{"compound": "Ba-Pd-Sn compound BaPd2Sn2", "space_group": "P4/nmm, tetragonal", "system": "(100) surface, 4.7 Å thick film", "method": "HISS+SOC", "remark": "doubtful: it includes the strain energy of another functional's geometry", "E_surf [J/m²]": 0.73}
{"compound": "cesium beryllium oxide (Cs2BeO2)", "space_group": "C2/m, monoclinic", "system": "(010) surface, 8.8 Å thick film", "method": "DFT (PBEsol)", "electron affinity χ [eV]": 1.17}
{"compound": "La3NPBi", "space_group": "P2_1/m, monoclinic", "system": "(010) surface, 6.5 Å thick film", "method": "PET-OMat-S (machine-learned potential)", "E_surf [J/m²]": 0.81}
{"compound": "VAu3", "space_group": "P4/nmm", "system": "(100) surface, 9.3 Å film", "method": "r²SCAN+SOC", "remark": "doubtful: it includes the strain energy of another functional's geometry", "E_surf [J/m²]": 1.25}
{"compound": "CoCu2", "space_group": "P-6m2", "system": "(11-20) surface, 4.9 Å film", "method": "r2SCAN meta-GGA", "average nearest-neighbour interatomic distance [Å]": 2.385, "film thickness measured between the outermost atomic centers [Å]": 3.626, "minimum distance between any two atoms [Å]": 2.329}
{"compound": "La-Au-Zn-Ga compound La2Au3Zn4Ga", "space_group": "P-4m2, tetragonal", "system": "neutral Au monovacancy (VAu) (4-fold site), 30-site supercell", "method": "r2SCAN meta-GGA", "DOS within ~0.4 eV of E_F [states/eV per atom]": 0.567}
{"compound": "Mg-Ir-Al compound Mg2IrAl3", "space_group": "R-3m, rhombohedral", "system": "Ag at the Ir position (AgIr), 1 of 8 replaced", "method": "MACE-MPA-0 (machine-learned potential)", "energy of substitution [eV]": 2.19}
{"compound": "Au-Cu-In compound Au6Cu5In", "system": "(001)-oriented film, approximately 13 Å thick, {110} in cubic notation, with platinum replacing the outermost gold", "method": "DFT (PBEsol)", "workfunction [eV]": 5.18}
{"compound": "manganese aluminum silicide (Mn4Al13Si4)", "space_group": "I-4m2, tetragonal", "method": "HSE06 hybrid DFT", "DOS within ~0.4 eV of E_F [states/eV per atom]": 0.340, "DOS spin polarization near E_F [%]": 2.89, "maximum atom-resolved spin moment [μ_B]": 3.111}
{"compound": "La-Sc-Zn compound LaSc2Zn", "space_group": "P4/mmm, tetragonal", "method": "DFT (PBEsol)", "DOS within ~0.4 eV of E_F [states/eV per atom]": 1.200}
{"compound": "Mg4Ti2SiGeN8", "space_group": "Pm", "method": "revTPSS", "hole effective mass m_h* harmonically averaged over directions [m_e]": 1.572, "alloy formation enthalpy from the Pmn21 parent compounds Mg2TiSiN4 and Mg2TiGeN4 [meV/atom]": 1.810}
{"compound": "Ba-Ca-Sn compound BaCaSn", "system": "(001)-oriented film, ~10 Å thick, outermost Ba replaced by Pd", "method": "DFT (PBEsol)", "workfunction [eV]": 3.41}
{"compound": "chalcopyrite MgSiAs2", "space_group": "I-42d, tetragonal", "system": "Sb at the Mg position (SbMg), 1 of 16 replaced", "method": "HSE06 hybrid DFT", "remark": "doubtful: it includes the strain energy of another functional's geometry", "energy of substitution [eV]": 3.51}
{"compound": "In5GeSe2S2", "space_group": "C2/m", "method": "r2SCAN meta-GGA", "mean bond length at the S site for 6-fold coordination [Å]": 2.849, "mean bond length at the Se site for 6-fold coordination [Å]": 2.902}
{"compound": "Ca-Zn-Sn compound Ca6Zn5Sn", "space_group": "Immm, orthorhombic", "system": "neutral Zn monovacancy (VZn) (site 2 of 3), 24-site supercell", "method": "HSE06 hybrid DFT", "DOS within ~0.4 eV of E_F [states/eV per atom]": 0.445}
{"compound": "ZnIn2SiO6", "space_group": "R-3, rhombohedral", "system": "Ga at the Zn position (GaZn), 1 of 4 replaced", "method": "MACE-MPA-0 (machine-learned potential)", "energy of substitution [eV]": -0.49}